First-principles data

## Sn3S4Te2 in P3m1
DFT (LDA) results
density of electronic states g(E) within roughly 0.2 eV on either side of the Fermi level: 0.264 states/eV per atom